Computed values

According to HSE06, Ag2SrGeCl6 [R3] has a calculated direct band gap of 4.476 eV.

At the HSE06 level, Ag2GeS3 [Cc] (-1% biaxial strain in the (010) plane) shows a unit cell dimension a of 6.738 Å, a lattice constant b of 12.51 Å, a length of lattice vector c of 6.586 Å, a ρ_calc of 4.771 g/cm^3, a nearest-neighbor distance averaged over all atoms of 2.308 Å and a minimum first-shell distance around Ge of 2.166 Å. Experimentally, unstrained Ag2GeS3 (orthorhombic, Cmc21) has a density of 4.82 g/cm³ (experimental).

At the optB88-vdW+SOC level, Ni4N [Pm-3m] (+2.4% biaxial strain in the (001) plane) shows a total magnetic moment per atom of 0.3 Bohr magnetons per atom.

According to PBEsol, Ag3 Al1 Ga2 S6 [No. 157] has an atomic volume of 18 Å³/atom.

According to TPSS, A15 Mo3Ir has an atomic volume of 15 Å³/atom.

At the r2SCAN level, Ti1 Zr1 [No. 139] shows a calculated bandgap of 0.0 eV.

According to PET-OMAD-S (machine-learned potential), Hf1 Nb2 Ta2 [No. 12] (lattice parameters set to TiTa2Nb2 values) has a frequency of the lowest Γ-point optical mode (negative values denote imaginary frequencies) of 73.02 cm⁻¹.

According to HSE12, eta-Ti3N2 (at 15 gigapascals) (remark: without LO-TO splitting) has a highest optical phonon frequency at Γ of 634 cm⁻¹.

At the PBEsol level, O7 Si2 Sr1 Ti1 [No. 63] (uniaxial [001] strain of +0.75%) shows a static dielectric constant ε0 of 11.

At the HISS level, Ge3 Se1 Sn2 Te4 [No. 44] shows a calculated direct band gap of 0.589 eV.

According to RS-DDH, Al1 In2 N4 Y1 [No. 6] has a calculated direct band gap of 1.960 eV.

At the HSEsol+SOC level, Ir1 La1 Sb1 [No. 194] shows a DOS near EF (about ±0.2 eV) of 0.836 states/eV per atom.